Relaxed structures from a DFT study of these cases:
- rutile TiO2 with 1 Sr for Ti and 2 Ta for Ti in 16 formula units; lowest arrangement found, stress-free
- anatase TiO2 with 1 Sr for Ti and 2 Ta for Ti in 16 formula units; lowest arrangement found, stress-free
- α-PbO2-type TiO2 with 1 Sr for Ti and 2 Ta for Ti in 16 formula units; lowest arrangement found, stress-free

They can include metastable forms, forms that only their symmetry keeps from distorting, and reference structures, such as a clean host or a free molecule. Many lattices were held, and may come from another functional. Learned potentials proposed many of the starting structures, and made any amorphous part.

A crystal, started in the rutile structure (SrTa2Ti13O32), loosely relaxed in PBEsol with the lattice free:
{"group": "Cm", "cell": {"a": 12.075, "b": 13.235, "c": 8.898, "beta": 132.55}, "sites": [["O", "2a", 0.0276, 0, 0.8076], ["O", "2a", 0.0502, 0.5, 0.7776], ["O", "2a", 0.227, 0, 0.2057], ["O", "2a", 0.2329, 0, 0.7863], ["O", "2a", 0.2484, 0.5, 0.2081], ["O", "2a", 0.2898, 0.5, 0.8059], ["O", "2a", 0.4627, 0, 0.2101], ["O", "2a", 0.4861, 0.5, 0.2036], ["O", "4b", 0.0042, 0.3994, 0.4997], ["O", "4b", 0.0076, 0.1457, 0.0064], ["O", "4b", 0.0097, 0.3284, 0.0165], ["O", "4b", 0.0367, 0.2452, 0.3168], ["O", "4b", 0.2302, 0.2511, 0.7049], ["O", "4b", 0.2485, 0.4007, 0.495], ["O", "4b", 0.2591, 0.348, 0.0103], ["O", "4b", 0.2614, 0.1529, 0.0125], ["O", "4b", 0.2645, 0.0949, 0.5275], ["O", "4b", 0.2836, 0.2447, 0.3158], ["O", "4b", 0.4803, 0.252, 0.7045], ["O", "4b", 0.4983, 0.4007, 0.4977], ["Sr", "2a", 0.4821, 0, 0.9631], ["Ta", "2a", 0.2616, 0.5, 0.0026], ["Ta", "2a", 0.3713, 0.5, 0.5027], ["Ti", "2a", 0.006, 0, 0.0038], ["Ti", "2a", 0.1083, 0.5, 0.4914], ["Ti", "2a", 0.1242, 0, 0.5116], ["Ti", "2a", 0.2558, 0, 0.0148], ["Ti", "2a", 0.3666, 0, 0.4992], ["Ti", "4b", 0.1211, 0.2408, 0.008], ["Ti", "4b", 0.2444, 0.2494, 0.5095], ["Ti", "4b", 0.374, 0.2489, 0.009], ["Ti", "4b", 0.4928, 0.2476, 0.5054]]}

A crystal, started in the rutile structure (32 O, 1 Sr, 2 Ta and 13 Ti atoms), loosely relaxed in PBEsol with the lattice free:
48
Lattice="4.6091 4.5976 6.0197 4.6003 4.6217 -6.0314 -4.7126 4.7251 -6.0383" pbc="T T T"
O 0.67 8.328 -10.573
O -1.379 8.034 -8.628
Ti 2.181 11.608 -7.635
Ti -2.315 6.976 -7.477
Ti 2.106 7.053 -7.535
O 0.861 8.412 -7.523
Ti 4.516 4.675 -6.029
O -3.329 6.096 -5.998
O 1.307 6.097 -6.029
O 3.167 7.794 -6.022
O -1.496 7.923 -5.97
O 0.678 3.848 -4.563
Ti -2.349 6.956 -4.587
Ti 2.166 7.07 -4.558
Sr 2.407 11.757 -4.557
O 3.602 5.392 -4.528
O -1.025 5.609 -4.523
O 5.534 8.272 -4.498
O 0.883 8.455 -4.532
O 3.789 9.933 -4.526
O -1.533 3.256 -3.05
O 5.972 5.992 -3.079
Ta -0.11 4.678 -2.952
Ti 4.544 4.695 -3.022
O 1.326 6.074 -3.039
O 3.158 7.791 -3.033
Ti 4.547 9.239 -2.985
O 5.952 10.657 -3.025
O 1.278 10.689 -2.781
O 0.87 8.378 -1.573
O 0.839 3.721 -1.535
O -1.031 5.581 -1.533
O 3.684 5.568 -1.507
Ti 2.202 7.055 -1.514
O 5.43 8.337 -1.491
O 3.635 10.139 -1.541
O 7.917 7.938 -0.459
O 5.944 5.964 -0.272
Ti 4.592 4.743 -0.094
O 1.358 6.018 -0.009
O 3.059 7.874 0.01
Ti 4.572 9.217 -0.035
Ti 0.093 4.469 0.14
O 3.744 5.568 1.472
Ti 2.083 7.012 1.463
O 3.208 3.204 2.932
Ta 4.575 4.685 3.001
O 3.689 5.566 4.493

A crystal, started in the rutile structure (SrTa2Ti13O32), loosely relaxed in PBEsol with the lattice free:
{"group": "Cm", "cell": {"a": 12.07, "b": 13.23, "c": 8.908, "beta": 132.63}, "sites": [["O", "2a", 0.0366, 0.5, 0.2963], ["O", "2a", 0.2079, 0, 0.6931], ["O", "2a", 0.2338, 0.5, 0.6931], ["O", "2a", 0.2734, 0.5, 0.2955], ["O", "2a", 0.2992, 0, 0.2667], ["O", "2a", 0.4745, 0.5, 0.6948], ["O", "2a", 0.4787, 0.5, 0.2729], ["O", "2a", 0.4962, 0, 0.7006], ["O", "4b", 0.007, 0.3478, 0.501], ["O", "4b", 0.0084, 0.1529, 0.5013], ["O", "4b", 0.0126, 0.0953, 0.0174], ["O", "4b", 0.0311, 0.2451, 0.8055], ["O", "4b", 0.2278, 0.2529, 0.1942], ["O", "4b", 0.2447, 0.4011, 0.9851], ["O", "4b", 0.2528, 0.1025, 0.9896], ["O", "4b", 0.2541, 0.3541, 0.4964], ["O", "4b", 0.2572, 0.1713, 0.5057], ["O", "4b", 0.2851, 0.2546, 0.8062], ["O", "4b", 0.4776, 0.2491, 0.1942], ["O", "4b", 0.4975, 0.0975, 0.9849], ["Sr", "2a", 0.2271, 0, 0.4471], ["Ta", "2a", 0.0108, 0.5, 0.499], ["Ta", "2a", 0.3638, 0, 0.9831], ["Ti", "2a", 0.1125, 0, 0.9889], ["Ti", "2a", 0.1179, 0.5, 0.9848], ["Ti", "2a", 0.2565, 0.5, 0.4905], ["Ti", "2a", 0.3645, 0.5, 0.9938], ["Ti", "2a", 0.4958, 0.5, 0.4922], ["Ti", "4b", 0.1222, 0.2489, 0.4997], ["Ti", "4b", 0.241, 0.252, 0.9967], ["Ti", "4b", 0.3694, 0.2594, 0.4997], ["Ti", "4b", 0.4934, 0.2509, 0]]}

A crystal, started in the rutile structure (32 O, 1 Sr, 2 Ta and 13 Ti atoms), loosely relaxed in PBEsol with the lattice free:
48
Lattice="4.5972 4.6115 6.0191 4.6282 4.5966 -6.0314 -4.7001 4.6993 -6.0076" pbc="T T T"
O 0.877 8.286 -10.527
O -1.475 7.782 -9.044
O 1.336 10.648 -9.024
Ta -0.038 9.178 -8.932
Ti 2.296 6.868 -7.6
O 0.873 8.275 -7.523
O 3.355 7.882 -6.461
O 1.35 5.929 -6.276
Ti -0.032 4.753 -6.069
O -3.283 6.048 -6.001
Ti 4.508 9.266 -5.983
O 3.115 12.396 -5.984
O 0.929 3.729 -4.501
O 3.829 5.295 -4.543
O -0.878 5.593 -4.531
Sr 2.4 7.126 -4.525
O 5.392 8.229 -4.514
O 0.574 8.496 -4.491
O 3.56 9.963 -4.513
O -1.44 3.22 -3.074
O 5.958 10.591 -3.063
Ta -0.067 4.703 -2.976
Ti 4.524 9.299 -2.978
O 1.285 10.672 -2.994
Ti -0.104 9.231 -2.929
O 1.342 5.987 -2.749
O 3.302 7.916 -2.575
O 0.945 3.669 -1.565
Ti 2.21 2.281 -1.485
O 3.691 5.438 -1.521
O -0.971 5.574 -1.496
Ti 6.829 6.988 -1.492
O 0.796 8.341 -1.503
O 5.535 8.302 -1.484
O 3.659 10.188 -1.485
Ti 2.242 6.99 -1.421
O 3.116 3.202 0.025
O 5.954 5.997 0.012
Ti 9.175 9.161 0.003
O 1.336 5.991 0.057
O 3.161 7.829 0.083
Ti 4.432 4.713 0.166
Ti 2.196 2.385 1.491
Ti 6.766 6.923 1.492
Ti 2.205 6.967 1.471
O 3.611 5.548 1.553
O 3.128 3.174 3.007
O 3.68 5.428 4.542

A crystal, started in the rutile structure (32 O, 1 Sr, 2 Ta and 13 Ti atoms), loosely relaxed in PBEsol with the lattice free:
48
Lattice="4.6371 4.6189 6.0312 4.6229 4.6376 -6.0348 -4.6942 4.6947 -6.0457" pbc="T T T"
O 0.785 8.374 -10.582
Ti -0.114 9.198 -8.999
O 0.818 8.382 -7.581
Ti 2.369 6.904 -7.492
O 1.355 6.165 -6.025
O 3.216 7.871 -6.045
Ti -0.013 9.205 -6.04
Ti 4.55 13.861 -6.038
Ti -0.077 4.799 -5.935
O -1.008 5.66 -4.556
O 5.56 8.335 -4.553
O 0.718 3.979 -4.533
O 3.654 5.514 -4.548
Ti 2.414 6.899 -4.526
O 0.922 8.565 -4.539
O 3.893 10.08 -4.53
O 6.003 6.041 -3.133
O 1.371 6.151 -3.056
O -1.453 3.295 -3.009
O 3.203 7.875 -3.035
Ti 0.023 9.239 -2.959
O 6.052 10.7 -3.041
Ti -0.012 4.726 -2.93
Ti 4.57 9.337 -2.939
O 3.244 3.281 -2.783
O 0.885 3.808 -1.553
O -0.95 5.627 -1.554
O 3.644 5.559 -1.57
Ti 2.374 6.896 -1.568
Ta 6.917 6.975 -1.63
O 3.69 10.238 -1.561
Ti 2.292 2.334 -1.464
O 0.817 8.368 -1.506
O 5.518 8.431 -1.53
O 5.864 5.94 -0.427
O 7.884 7.927 -0.235
O 1.378 1.399 0.031
O 3.218 3.245 0.024
O 1.434 6.052 -0.008
O 3.169 7.93 -0.038
Ti 0.073 4.564 0.116
Ti 2.269 2.264 1.429
O 3.811 5.634 1.478
Sr 6.756 6.767 1.507
Ta 2.369 6.953 1.499
O 3.224 3.258 2.91
O 5.891 5.951 3.441
O 3.646 5.539 4.537

A crystal, started in the rutile structure (32 O, 1 Sr, 2 Ta and 13 Ti atoms), relaxed in PBEsol with the lattice free:
48
Lattice="4.6376 4.6192 6.037 4.6117 4.6376 -6.0312 -4.7022 4.7022 -6.0513" pbc="T T T"
O 0.846 8.353 -10.521
O -1.433 7.961 -9.322
O 1.316 10.709 -8.953
Sr -2.557 6.852 -7.565
Ti 2.171 7.102 -7.611
O 0.79 8.358 -7.542
O 1.436 6.045 -6.066
O 1.309 10.714 -6.083
O 3.158 12.553 -6.076
O 3.161 7.929 -6.041
O -1.412 7.963 -5.808
O -3.411 5.942 -5.635
Ti 2.242 11.635 -4.591
O 0.898 3.765 -4.491
O 3.657 5.543 -4.494
O -0.916 5.584 -4.519
Ta 2.237 7.023 -4.534
O 0.825 8.35 -4.536
O 5.535 8.376 -4.487
O 3.718 10.212 -4.495
Ta -2.366 6.994 -4.433
O 1.243 10.603 -3.455
Ti -0.012 4.639 -3.105
Ti 4.49 4.593 -3.067
Ti 4.629 9.312 -3.114
O -1.46 3.271 -3.016
O 1.359 6.123 -2.983
O 3.206 7.876 -3.011
O 6.062 10.697 -2.996
O -1.453 7.92 -2.93
O 0.737 3.959 -1.522
O 3.661 5.465 -1.511
O -1.002 5.635 -1.502
Ti 2.216 7.071 -1.462
O 5.569 8.313 -1.494
O 0.94 8.488 -1.486
O 3.895 10.052 -1.513
Ti 6.877 6.905 -1.44
Ti 4.508 4.653 -0.055
Ti -0.115 4.793 -0.141
Ti 4.677 9.209 -0.123
O 1.362 6.137 -0.022
O 3.213 7.85 0.003
O 3.664 5.518 1.486
Ti 2.199 7.068 1.497
Ti 4.542 4.718 2.916
O 3.87 5.595 4.523
Ti 4.583 4.609 5.954

A crystal, started in the rutile structure (32 O, 1 Sr, 2 Ta and 13 Ti atoms), relaxed in r2SCAN+rVV10 with the lattice free:
48
Lattice="4.6265 4.6217 6.0523 4.6153 4.6252 -6.0464 -4.6766 4.6753 -6.0552" pbc="T T T"
O 0.86 8.315 -10.548
O -1.414 7.925 -9.315
O 1.336 10.679 -8.975
Sr -2.556 6.782 -7.576
Ti 2.195 7.071 -7.616
O 0.811 8.329 -7.558
Ti 2.206 11.541 -7.502
O 1.454 6.026 -6.079
O 3.177 7.906 -6.051
O 3.171 12.518 -6.081
O -1.405 7.932 -5.835
O -3.403 5.921 -5.629
O 0.833 8.322 -4.557
Ti 2.268 11.592 -4.59
O 0.906 3.762 -4.501
O 3.65 5.524 -4.502
O -0.904 5.575 -4.527
Ta 2.257 7.003 -4.536
O 5.533 8.377 -4.525
O 3.727 10.197 -4.502
Ta -2.351 6.974 -4.442
O 1.245 10.569 -3.466
Ti -0.007 4.641 -3.097
Ti 4.489 4.568 -3.055
Ti 4.636 9.305 -3.093
O -1.444 3.263 -3.022
O 1.364 6.117 -2.989
O 3.217 7.866 -3.022
O 6.076 10.675 -3.002
O -1.44 7.898 -2.938
O 0.758 3.953 -1.52
O 3.657 5.472 -1.513
O -0.985 5.612 -1.495
Ti 2.243 7.037 -1.455
O 5.572 8.298 -1.502
O 0.952 8.48 -1.491
O 3.918 10.041 -1.513
Ti -0.07 4.754 -0.11
Ti 4.705 9.18 -0.111
Ti 9.188 9.22 -0.057
Ti 4.494 4.641 -0.029
O 6.004 6.008 -0.034
O 1.37 6.131 -0.02
O 3.222 7.844 0.006
O 3.65 5.512 1.488
Ti 2.221 7.055 1.514
Ti 4.535 4.705 2.949
O 3.86 5.6 4.537

A crystal, started in the rutile structure (32 O, 1 Sr, 2 Ta and 13 Ti atoms), relaxed in LDA with the lattice free:
48
Lattice="4.5963 4.5956 5.985 4.5892 4.5941 -5.9784 -4.6263 4.6241 -5.9839" pbc="T T T"
O 0.864 8.238 -10.428
O -1.395 7.845 -9.189
O 1.34 10.585 -8.872
Sr -2.558 6.686 -7.494
Ti 2.225 7.002 -7.531
O 0.829 8.267 -7.471
Ti 2.202 11.442 -7.411
O 1.459 5.979 -6.023
O 3.178 7.852 -5.984
O 3.168 12.415 -6.015
O -3.375 5.855 -5.55
O -0.874 5.535 -4.49
Ta 2.268 6.931 -4.486
O 0.829 8.254 -4.515
O 5.502 8.335 -4.49
Ti 2.273 11.512 -4.538
O 0.915 3.744 -4.45
O 3.627 5.476 -4.444
Ta -2.319 6.92 -4.391
O 3.716 10.13 -4.45
O 1.236 10.482 -3.447
O -1.414 3.236 -2.994
Ti 4.486 4.508 -3.022
Ti -0.002 4.615 -3.034
O 3.21 7.82 -2.984
Ti 4.616 9.247 -3.03
O 6.052 10.599 -2.963
O 1.362 6.078 -2.942
O 0.78 3.929 -1.496
O 3.633 5.46 -1.498
O -0.965 5.56 -1.488
O 5.534 8.248 -1.493
O 0.957 8.428 -1.491
O 3.905 9.992 -1.489
Ti 2.301 6.936 -1.444
Ti -0.053 4.717 -0.08
Ti 4.681 9.125 -0.081
Ti -0.059 9.159 -0.063
Ti 4.479 4.59 -0.017
O 5.955 5.967 -0.035
O 1.369 6.092 -0.022
O 3.214 7.798 0.011
O 3.235 3.237 0.187
O 3.612 5.477 1.467
Ti 2.244 6.967 1.494
Ti 4.516 4.659 2.943
O 3.21 3.21 3.088
O 3.826 5.576 4.491

A crystal, started in the columbite structure (SrTa2Ti13O32), loosely relaxed in PBEsol with the lattice free:
{"group": "C2", "cell": {"a": 9.244, "b": 11.11, "c": 9.944, "beta": 91.15}, "sites": [["O", "4c", 0.1077, 0.5552, 0.1679], ["O", "4c", 0.1097, 0.557, 0.6645], ["O", "4c", 0.1099, 0.9392, 0.4251], ["O", "4c", 0.1145, 0.4403, 0.411], ["O", "4c", 0.1167, 0.0626, 0.6628], ["O", "4c", 0.1176, 0.4423, 0.9179], ["O", "4c", 0.118, 0.8109, 0.1673], ["O", "4c", 0.1229, 0.9308, 0.9031], ["O", "4c", 0.1281, 0.0472, 0.1972], ["O", "4c", 0.129, 0.2989, 0.1574], ["O", "4c", 0.1314, 0.693, 0.4218], ["O", "4c", 0.1351, 0.1908, 0.4147], ["O", "4c", 0.1386, 0.8092, 0.6644], ["O", "4c", 0.1398, 0.6856, 0.919], ["O", "4c", 0.1422, 0.3123, 0.6569], ["O", "4c", 0.1626, 0.2107, 0.8868], ["Sr", "2a", 0, 0.1041, 0], ["Ta", "4c", 0.0034, 0.4051, 0.7536], ["Ti", "2a", 0, 0.5901, 0], ["Ti", "2b", 0, 0.092, 0.5], ["Ti", "2b", 0, 0.5894, 0.5], ["Ti", "4c", 0.0043, 0.9152, 0.7459], ["Ti", "4c", 0.2341, 0.8332, 0.0102], ["Ti", "4c", 0.2406, 0.8389, 0.5055], ["Ti", "4c", 0.2422, 0.6619, 0.2578], ["Ti", "4c", 0.2492, 0.16, 0.2535]]}

A crystal, started in the columbite structure (32 O, 1 Sr, 2 Ta and 13 Ti atoms), loosely relaxed in PBEsol with the lattice free:
48
Lattice="4.5946 5.5127 -0.0909 4.6394 -5.5497 -0.0223 0.1222 0.0613 -9.9428" pbc="T T T"
O 3.975 -0.491 -9.799
O 3.564 -3.414 -9.649
O 8.482 -0.688 -9.557
O 3.512 2.156 -9.6
Ti 4.817 0.988 -8.895
Ti 7.094 -1.735 -8.771
Ti 4.623 -4.544 -8.724
Sr 2.286 -1.482 -8.687
O 5.954 -3.264 -8.028
O 5.797 -0.674 -7.96
O 5.889 2.038 -7.845
O 1.126 -0.037 -7.355
O 3.648 0.582 -7.214
O 8.101 0.637 -7.183
O 3.427 3.395 -7.102
O 3.574 -2.226 -6.83
Ta 2.197 1.591 -6.426
Ti 4.77 -1.006 -6.332
Ti 6.998 1.824 -6.339
Ti 4.558 4.603 -6.167
O 5.979 -2.189 -5.494
O 5.717 0.633 -5.458
O 5.873 3.469 -5.457
O 1.025 0.715 -5.163
O 3.617 -0.668 -4.656
O 3.339 2.048 -4.736
O 8.178 -0.676 -4.62
O 3.367 -3.421 -4.515
Ti 6.941 -1.865 -3.797
Ti 2.353 -1.757 -3.765
Ta 4.645 0.952 -3.84
Ti 4.578 -4.498 -3.655
O 5.938 2.101 -3.073
O 5.726 -0.658 -3.044
O 5.916 -3.411 -2.88
O 1.094 -0.645 -2.896
O 3.431 -2.083 -2.161
O 8.212 0.632 -2.166
O 3.608 0.679 -2.179
O 3.368 3.402 -2.225
Ti 4.645 4.533 -1.415
Ti 4.73 -1.013 -1.323
Ti 6.978 1.836 -1.348
Ti 2.313 1.757 -1.23
O 5.76 3.28 -0.83
O 6.015 -2.141 -0.496
O 5.827 0.649 -0.525
O 1.132 0.595 -0.333

A crystal, started in the columbite structure (32 O, 1 Sr, 2 Ta and 13 Ti atoms), loosely relaxed in PBEsol with the lattice free:
48
Lattice="4.6334 5.5684 -0.0449 4.6101 -5.5491 -0.0478 0.1001 -0.0025 -9.9416" pbc="T T T"
O 3.825 -0.359 -9.922
O 3.492 -3.573 -9.699
O 8.254 -0.733 -9.613
O 3.434 2.157 -9.556
Sr 2.378 -1.63 -8.772
Ti 6.996 -1.81 -8.744
Ti 4.684 0.91 -8.745
Ti 4.594 -4.6 -8.64
O 5.641 -0.728 -7.972
O 5.896 -3.44 -7.933
O 5.85 2.015 -7.844
O 0.82 -0.489 -7.65
O 3.535 0.57 -7.198
O 8.074 0.671 -7.119
O 3.346 3.415 -7.085
O 3.507 -2.255 -6.796
Ti 4.655 -1.008 -6.291
Ti 6.9 1.831 -6.32
Ti 2.278 1.735 -6.237
Ti 4.544 4.604 -6.238
O 5.671 0.663 -5.455
O 5.924 -2.135 -5.444
O 5.862 3.473 -5.434
O 1.036 0.697 -5.333
O 3.367 2.112 -4.663
O 3.579 -0.642 -4.641
O 8.158 -0.625 -4.605
O 3.327 -3.45 -4.533
Ti 4.685 1.009 -3.885
Ti 4.546 -4.584 -3.754
Ti 6.929 -1.795 -3.85
Ta 2.319 -1.785 -3.748
O 5.914 2.116 -3.065
O 5.704 -0.636 -3.035
O 5.851 -3.456 -2.914
O 1.037 -0.645 -2.899
O 3.6 0.702 -2.262
O 8.199 0.663 -2.201
O 3.401 -2.075 -2.148
O 3.298 3.406 -2.136
Ti 4.749 -0.936 -1.356
Ta 2.318 1.7 -1.25
Ti 6.932 1.781 -1.307
Ti 4.54 4.546 -1.28
O 5.713 3.3 -0.809
O 5.877 -2.175 -0.5
O 5.803 0.633 -0.505
O 1.069 0.54 -0.342

A crystal, started in the columbite structure (32 O, 1 Sr, 2 Ta and 13 Ti atoms), loosely relaxed in PBEsol with the lattice free:
48
Lattice="4.6321 5.5436 -0.0253 4.5986 -5.5159 -0.0925 0.1273 -0.0601 -9.9384" pbc="T T T"
O 3.49 -3.444 -9.697
O 8.303 -0.69 -9.664
O 3.628 -0.695 -9.489
O 3.486 2.036 -9.459
Ti 4.821 -4.528 -8.922
Ti 2.39 -1.937 -8.722
Ti 7.088 -1.793 -8.718
Ti 4.716 0.942 -8.635
O 6.034 -3.46 -8.044
O 1.211 -0.707 -7.93
O 5.78 -0.701 -7.906
O 6.049 2.008 -7.832
O 8.374 0.671 -7.407
O 3.416 -2.238 -7.061
O 3.689 0.61 -7.095
O 3.523 3.439 -7.073
Ti 4.836 4.608 -6.359
Ti 4.66 -1.042 -6.28
Ta 7.196 1.556 -6.164
Ti 2.391 1.752 -6.227
O 5.823 -2.27 -5.737
O 5.954 3.359 -5.46
O 1.287 0.59 -5.368
O 5.741 0.548 -5.344
O 8.249 -0.068 -5.208
O 3.499 1.992 -4.712
O 3.608 -0.713 -4.604
O 3.422 -3.298 -4.531
Sr 7.116 -1.55 -3.879
Ti 4.741 -4.551 -3.768
Ti 2.294 -1.751 -3.827
Ti 4.611 0.946 -3.732
O 0.905 -0.723 -3.002
O 5.867 2.117 -2.956
O 5.834 -3.462 -2.872
O 5.465 -0.503 -2.758
O 8.13 0.614 -2.271
O 3.259 -2.113 -2.131
O 3.448 0.649 -2.092
O 3.513 3.291 -1.783
Ti 6.865 1.739 -1.348
Ta 4.52 -0.987 -1.217
Ti 2.364 1.84 -1.204
Ti 4.621 4.56 -1.209
O 5.862 -2.094 -0.435
O 1.068 0.638 -0.447
O 5.616 0.685 -0.418
O 5.903 3.404 -0.416

A crystal, started in the columbite structure (32 O, 1 Sr, 2 Ta and 13 Ti atoms), loosely relaxed in PBEsol with the lattice free:
48
Lattice="4.6349 5.546 -0.0392 4.5999 -5.5172 -0.0818 0.1307 -0.0383 -9.9506" pbc="T T T"
O 3.67 -0.694 -9.582
O 3.47 2.09 -9.612
O 3.439 -3.487 -9.471
O 8.256 -0.682 -9.538
Ti 4.824 1.01 -8.884
Ti 7.113 -1.909 -8.822
Ti 4.683 -4.582 -8.654
Ti 2.373 -1.795 -8.722
O 5.819 -0.673 -7.994
O 6.021 2.077 -8.004
O 5.987 -3.525 -7.803
O 1.148 -0.71 -7.82
O 3.75 0.666 -7.304
O 3.471 -2.107 -7.099
O 8.282 0.628 -7.138
O 3.403 3.314 -7.018
Ta 4.834 -0.963 -6.371
Ti 7.004 1.782 -6.276
Ti 4.652 4.502 -6.223
Ta 2.528 1.545 -6.08
O 5.817 3.263 -5.704
O 5.943 -2.211 -5.439
O 5.884 0.592 -5.449
O 1.104 0.527 -5.247
O 3.605 -0.127 -5.092
O 3.461 -3.53 -4.714
O 8.217 -0.707 -4.619
O 3.427 2.214 -4.481
Sr 2.413 -1.578 -3.762
Ti 4.534 -4.597 -3.68
Ti 6.979 -1.764 -3.721
Ti 4.703 0.957 -3.646
O 5.518 -0.72 -3.034
O 5.845 -3.42 -2.944
O 5.823 2.051 -2.815
O 0.8 -0.51 -2.628
O 3.495 0.586 -2.177
O 8.029 0.675 -2.139
O 3.293 3.427 -2.046
O 3.474 -2.247 -1.791
Ti 4.583 -0.988 -1.205
Ti 2.191 1.733 -1.244
Ti 6.957 1.849 -1.236
Ti 4.562 4.586 -1.186
O 5.657 0.643 -0.479
O 5.874 -2.139 -0.426
O 5.846 3.454 -0.393
O 0.991 0.682 -0.312

A crystal, started in the columbite structure (32 O, 1 Sr, 2 Ta and 13 Ti atoms), relaxed in PBEsol with the lattice free:
48
Lattice="4.635 5.545 0.0394 4.6027 -5.5187 0.0968 -0.1467 0.0509 -9.9285" pbc="T T T"
O 2.922 -3.192 -9.68
O 3.386 -0.558 -9.455
O 7.983 -0.602 -9.482
O 3.052 2.142 -9.378
Ti 2.115 -1.753 -8.772
Sr 4.607 -4.185 -8.582
Ti 6.857 -1.688 -8.624
Ti 4.469 1.115 -8.581
O 5.572 -0.427 -7.837
O 5.748 2.172 -7.752
O 1.036 -0.63 -7.726
O 5.766 -2.762 -7.205
O 3.252 -2.125 -7.086
O 3.426 3.458 -7.01
O 3.473 0.686 -6.946
O 7.986 0.625 -6.657
Ta 4.684 -1.125 -6.242
Ti 6.805 1.855 -6.093
Ta 4.586 4.649 -6.114
Ti 2.339 1.908 -6.05
O 5.58 0.648 -5.319
O 1.017 0.749 -5.328
O 5.863 3.47 -5.256
O 5.894 -2 -5.012
O 3.561 -0.677 -4.581
O 3.32 -3.372 -4.51
O 3.372 2.169 -4.472
O 8.166 -0.577 -4.317
Ti 2.306 -1.728 -3.662
Ti 4.559 -4.425 -3.579
Ti 4.61 1 -3.646
Ti 6.934 -1.689 -3.446
O 1.006 -0.619 -2.961
O 5.822 2.173 -2.877
O 5.845 -3.337 -2.739
O 5.648 -0.567 -2.708
O 3.309 -2.015 -2.055
O 3.57 0.685 -2.062
O 8.14 0.754 -1.979
O 3.352 3.458 -2.003
Ti 2.315 1.817 -1.248
Ti 6.791 1.833 -1.192
Ti 4.628 4.664 -1.24
Ti 4.552 -0.954 -1.124
O 1.181 0.565 -0.708
O 5.725 3.482 -0.355
O 5.558 0.713 -0.319
O 5.789 -2.114 -0.192

A crystal, started in the columbite structure (32 O, 1 Sr, 2 Ta and 13 Ti atoms), loosely relaxed in r2SCAN+rVV10 with the lattice free:
48
Lattice="4.6312 5.5444 0.0399 4.6022 -5.5208 0.0929 -0.1427 0.0469 -9.9403" pbc="T T T"
O 2.926 -3.188 -9.703
O 3.386 -0.563 -9.469
O 7.977 -0.602 -9.496
O 3.059 2.14 -9.389
Ti 2.112 -1.757 -8.783
Sr 4.61 -4.183 -8.601
Ti 6.863 -1.691 -8.636
Ti 4.471 1.104 -8.594
O 5.575 -0.433 -7.838
O 5.746 2.171 -7.765
O 1.04 -0.63 -7.735
O 5.772 -2.773 -7.215
O 3.258 -2.131 -7.096
O 3.47 0.683 -6.959
O 3.43 3.458 -7.014
O 7.98 0.618 -6.676
Ta 4.682 -1.129 -6.246
Ti 6.807 1.847 -6.104
Ti 2.341 1.905 -6.06
Ta 4.589 4.65 -6.122
O 5.583 0.644 -5.323
O 1.02 0.745 -5.332
O 5.856 3.465 -5.265
O 5.889 -2.005 -5.019
O 3.556 -0.671 -4.589
O 3.325 -3.367 -4.521
O 3.375 2.173 -4.478
O 8.16 -0.576 -4.332
Ti 2.304 -1.729 -3.669
Ti 4.606 0.998 -3.654
Ti 4.559 -4.427 -3.588
Ti 6.933 -1.69 -3.455
O 1.008 -0.619 -2.963
O 5.818 2.174 -2.88
O 5.841 -3.338 -2.743
O 5.651 -0.568 -2.711
O 3.308 -2.021 -2.064
O 3.566 0.68 -2.068
O 8.136 0.746 -1.986
O 3.351 3.455 -2.006
Ti 2.315 1.811 -1.25
Ti 6.789 1.828 -1.197
Ti 4.625 4.662 -1.24
Ti 4.552 -0.959 -1.126
O 1.19 0.554 -0.703
O 5.709 3.472 -0.352
O 5.56 0.702 -0.321
O 5.782 -2.123 -0.192

A crystal, started in the columbite structure (32 O, 1 Sr, 2 Ta and 13 Ti atoms), loosely relaxed in LDA with the lattice free:
48
Lattice="4.5977 5.4804 0.0438 4.5732 -5.4606 0.099 -0.1537 0.0489 -9.8548" pbc="T T T"
O 2.902 -3.162 -9.612
O 7.922 -0.592 -9.404
O 3.358 -0.549 -9.374
O 3.013 2.111 -9.304
Ti 2.082 -1.745 -8.707
Sr 4.574 -4.132 -8.518
Ti 6.801 -1.668 -8.543
Ti 4.418 1.096 -8.52
O 5.53 -0.418 -7.781
O 1.029 -0.61 -7.67
O 5.697 2.153 -7.692
O 5.711 -2.726 -7.138
O 3.215 -2.108 -7.039
O 3.392 3.401 -6.97
O 3.447 0.664 -6.885
O 7.921 0.606 -6.61
Ta 4.643 -1.113 -6.19
Ti 6.752 1.842 -6.051
Ta 4.543 4.593 -6.068
Ti 2.318 1.888 -6
O 5.535 0.635 -5.28
O 1.005 0.738 -5.287
O 5.817 3.425 -5.21
O 5.854 -1.985 -4.964
O 3.299 -3.332 -4.486
O 3.536 -0.667 -4.534
O 3.344 2.149 -4.434
O 8.105 -0.568 -4.277
Ti 4.526 -4.38 -3.551
Ti 2.281 -1.72 -3.628
Ti 4.57 0.969 -3.618
Ti 6.885 -1.681 -3.412
O 0.993 -0.606 -2.942
O 5.781 2.147 -2.858
O 5.805 -3.302 -2.709
O 5.604 -0.563 -2.682
O 3.279 -2.005 -2.035
O 3.542 0.668 -2.039
O 8.078 0.731 -1.959
O 3.327 3.409 -1.979
Ti 2.302 1.804 -1.232
Ti 6.739 1.812 -1.184
Ti 4.589 4.618 -1.223
Ti 4.52 -0.948 -1.105
O 1.173 0.549 -0.697
O 5.514 0.694 -0.315
O 5.676 3.425 -0.346
O 5.75 -2.099 -0.18
